Calculated properties

- O at the coincidence interface of Al(111) with Ti-terminated TiN(111), one solute atom per 0.90 nm², matched at 13:12 surface cells, rotated by 16.1°, TiN strained by -1.7% and -1.7%: DFT (PBEsol) (remark: not checked against measurements; an idealized interface, with no sites tried inside the TiN) solute trapping energy at the most stable trap site relative to an interstitial site in bulk Al, negative if trapped -0.44 eV